Tl2PbThS4 in P2/m was studied in r2SCAN shifted to the HSE06 gap with spin–orbit coupling, where its static index of refraction (electronic only) equals 2.89, its ion-clamped dielectric constant equals 8.33, its RI at 589 nm equals 3.37, its Δn (long-wavelength limit) equals 0.036, its birefringence (λ = 589 nm) equals 0.241 and its lowest photon energy with direct absorption coefficient α_dir ≥ 1 μm⁻¹ equals 1.93 eV.

Within r2SCAN+rVV10 shifted to the HSE06 gap, C7H10NO6P in P-1 is found to have a static index of refraction (electronic only) of 1.70, an ion-clamped dielectric constant of 2.88, a RI at 589 nm of 1.73, a Δn (long-wavelength limit) of 0.307, a birefringence (λ = 589 nm) of 0.346 and a V-number of 27.

Within r2SCAN+rVV10, C13H14N4O5 in P-1 is found to have a number of 2p electrons per carbon atom in filled states of 2.8, a C 2p-band center vs. VBM (occupied states) of -5.28 eV, a number of 1s electrons per hydrogen atom in filled states of 0.7, a H 1s-band center vs. VBM (occupied states) of -5.94 eV, a number of 2p electrons per oxygen atom in filled states of 4.5 and an O 2p-band center vs. VBM (occupied states) of -3.44 eV.

Within DFT-r2SCAN, Rb2GdGaSi4O12 in C2/c is found to have a distance between the nearest silicon and oxygen atoms of 1.60 angstrom, a distance between the nearest gallium and oxygen atoms of 1.81 angstrom, a distance between the nearest gadolinium and oxygen atoms of 2.26 angstrom and a distance between the nearest rubidium and oxygen atoms of 2.85 angstrom.

Ti3Pd4Zn4 in Immm was studied in DFT-r2SCAN, where its Ti 3d projected DOS at the Fermi level (states/eV per Ti atom) equals 0.50, its Pd 4d projected DOS at the Fermi level (states/eV per Pd atom) equals 0.072 and its Zn 3d projected DOS at the Fermi level (states/eV per Zn atom) equals 0.005.

Within DFT-r2SCAN, CaMg5Ni2 in Immm is found to have a DOS at EF of 0.57 per eV per atom.

Sr4MgV3O12 in I4/mmm was studied in r2SCAN+U shifted to the HSE06 gap, where its theoretical absorption threshold measured from the band-gap energy equals 0.54 eV, its lowest photon energy with direct absorption coefficient α_dir ≥ 10 μm⁻¹ equals 2.48 eV, its 589 nm absorption coefficient due to k-conserving transitions equals 0.18 per μm and its photovoltaic efficiency limit of a 0.5 μm film from direct optical transitions equals 11.6 %.

Within DFT-r2SCAN, KNpTiO5 in C2/c is found to have a valence band effective density of states Nv at 300 K of 3e+20 cm^-3, an E(VB) − E(VB−1) in the spin channel of the valence-band maximum of 0.00 eV and an absolute VBM↑–VBM↓ separation of 1.78 eV.